Simulation summary

La3AgZn3 (Imm2) | r2SCAN meta-GGA | electric field gradient Vzz at Ag: 15.5 ×10²¹ V/m² | asymmetry parameter η of the Ag EFG tensor: 0.30
Ga3InMg3 (C2/m) | r2SCAN meta-GGA | electric field gradient Vzz at In: -3.78 ×10²¹ V/m² | asymmetry parameter η of the In EFG tensor: 0.92 | magnitude of CQ(In): 70.6 MHz | frequency of the uppermost In NQR line: 10.9 MHz
HPtRhV2 (P4/mmm) | r2SCAN meta-GGA | electric field gradient Vzz at H: -0.32 ×10²¹ V/m² | asymmetry parameter η of the H EFG tensor: 0.00 | magnitude of CQ(H): 0.022 MHz | frequency of the uppermost H NQR line: 0.016 MHz
RuPdAl2 (P4/mmm) | r2SCAN meta-GGA | electric field gradient Vzz at Ru: 0.01 ×10²¹ V/m² | electric field gradient Vzz at Pd: 6.65 ×10²¹ V/m² | asymmetry parameter η of the Pd EFG tensor: 0.00 | magnitude of CQ(Pd): 106 MHz | frequency of the uppermost Pd NQR line: 31.8 MHz | electric field gradient Vzz at Al: 1.37 ×10²¹ V/m²
GeNi2Yb (P63/mmc) | r2SCAN meta-GGA | electric field gradient Vzz at Ni: 2.65 ×10²¹ V/m² | asymmetry parameter η of the Ni EFG tensor: 0.00 | magnitude of CQ(Ni): 10.4 MHz | frequency of the uppermost Ni NQR line: 5.18 MHz | electric field gradient Vzz at Ge: 12.1 ×10²¹ V/m² | asymmetry parameter η of the Ge EFG tensor: 0.00
Ge2SbSe3 (P21/m) | r²SCAN+rVV10 | electric field gradient Vzz at Sb: -34.9 ×10²¹ V/m² | asymmetry parameter η of the Sb EFG tensor: 0.26 | magnitude of CQ(Sb): 458 MHz | frequency of the uppermost Sb NQR line: 136 MHz
Ni4ZnIn (C2/m) | r2SCAN meta-GGA | electric field gradient Vzz at Zn: 3.36 ×10²¹ V/m² | asymmetry parameter η of the Zn EFG tensor: 0.03 | magnitude of CQ(Zn): 9.92 MHz | frequency of the uppermost Zn NQR line: 2.98 MHz | electric field gradient Vzz at In: 5.32 ×10²¹ V/m² | asymmetry parameter η of the In EFG tensor: 0.98
CeNi5Sn (P63/mmc) | r2SCAN meta-GGA | electric field gradient Vzz at Sn: -10.6 ×10²¹ V/m² | asymmetry parameter η of the Sn EFG tensor: 0.00
CuPd2Zn6 (P6/mmm) | r2SCAN meta-GGA | electric field gradient Vzz at Pd: -8.01 ×10²¹ V/m² | asymmetry parameter η of the Pd EFG tensor: 0.00 | magnitude of CQ(Pd): 128 MHz | frequency of the uppermost Pd NQR line: 38.3 MHz | electric field gradient Vzz at Cu: -1.25 ×10²¹ V/m² | asymmetry parameter η of the Cu EFG tensor: 0.00
AuIn3Pd2Sc3 (P-62m) | r2SCAN meta-GGA | electric field gradient Vzz at Sc: 1.28 ×10²¹ V/m² | asymmetry parameter η of the Sc EFG tensor: 0.52 | magnitude of CQ(Sc): 6.82 MHz | frequency of the uppermost Sc NQR line: 1.42 MHz | electric field gradient Vzz at Pd: 15.0 ×10²¹ V/m² | asymmetry parameter η of the Pd EFG tensor: 0.00
Al2Ga3Y3 (Cmcm) | r2SCAN meta-GGA | electric field gradient Vzz at Al: 1.04 ×10²¹ V/m² | asymmetry parameter η of the Al EFG tensor: 0.66 | magnitude of CQ(Al): 3.68 MHz | frequency of the uppermost Al NQR line: 1.03 MHz
CeRb3Sc3Se8 (R-3m) | r²SCAN+rVV10 | electric field gradient Vzz at Rb: -5.91 ×10²¹ V/m² | asymmetry parameter η of the Rb EFG tensor: 0.62 | magnitude of CQ(Rb): 19.1 MHz | frequency of the uppermost Rb NQR line: 10.1 MHz | electric field gradient Vzz at Ce: 5.68 ×10²¹ V/m² | asymmetry parameter η of the Ce EFG tensor: 0.00
Li2SbSe3 (C2/m) | r2SCAN meta-GGA | electric field gradient Vzz at Sb: 1.02 ×10²¹ V/m² | asymmetry parameter η of the Sb EFG tensor: 0.22 | magnitude of CQ(Sb): 13.4 MHz | frequency of the uppermost Sb NQR line: 3.97 MHz
BaBe13 (Fm-3c) | r2SCAN meta-GGA | electric field gradient Vzz at Ba: 0.00 ×10²¹ V/m²
C6H4BrNO2 (P21/c) | r²SCAN+rVV10 | electric field gradient Vzz at N: -8.00 ×10²¹ V/m² | asymmetry parameter η of the N EFG tensor: 0.05 | magnitude of CQ(N): 3.95 MHz | frequency of the uppermost N NQR line: 3.01 MHz | electric field gradient Vzz at Br: 78.8 ×10²¹ V/m² | asymmetry parameter η of the Br EFG tensor: 0.22
In3RuSc3Si2 (P-62m) | r2SCAN meta-GGA | electric field gradient Vzz at Si: -2.02 ×10²¹ V/m² | asymmetry parameter η of the Si EFG tensor: 0.00